Computed values

| Compound | Case | Theory | Remark | Result |
|---|---|---|---|---|
| clean (0001) surface of ruthenium | C atom (in C12H13Ru; bonded to H, 2 C and Ru; C-C 1.44 to 1.52 Å, C-Ru 2.19 Å) of reacted (benzene)(1,3-cyclohexadiene)ruthenium (split into C12H13Ru (on Ru) and H (on Ru)), adsorbed at an areal density of 0.99/nm² | r2SCAN+rVV10 | other products may be lower | carbon–hydrogen bond length 1.09 angstrom; height above the topmost non-hydrogen atom of the adsorbate-free surface 2.9 angstrom |
| amorphous SiO2 with 4.1 OH per nm² | C atom (in C4H10OSi; bonded to 2 H, C and Si) of the adsorbed product of the step O-H* + O-Si(nPr)(OMe)2* → (O)2Si(nPr)(OMe)* + MeOH (earlier: Si(nPr)(OMe)3 binds at O-H and loses OMe as MeOH), coverage 0.69 per nm² | r2SCAN+rVV10 | one small patch, and a learned potential made the glass; the surface is metastable, as it has a lower form; the product may have lower forms | carbon–hydrogen bond length 1.10 angstrom; carbon–carbon bond length 1.53 angstrom; carbon–silicon bond length 1.84 angstrom; height above the topmost non-hydrogen atom of the adsorbate-free surface 2.0 angstrom |
| hydroxylated (-111) face of monoclinic-phase HfO2 bearing 2.3 terminal and 2.3 bridging OH groups per square nanometer | C atom (bonded to H and 2 C; one of 5 alike) of intact adsorbed SiPh(OMe)3, adsorbed at an areal density of 0.76/nm² | r2SCAN+rVV10 | - | carbon–hydrogen bond length 1.08 angstrom; carbon–carbon bond length 1.39 angstrom; height above the topmost non-hydrogen atom of the adsorbate-free surface 2.8 angstrom |